Li2Th(AsO4)2 (#14) was studied in DFT-r2SCAN, where its first-neighbor distance r(As–O) equals 1.65 Å, its first-neighbor distance r(Li–O) equals 1.87 Å and its first-neighbor distance r(Th–O) equals 2.35 Å.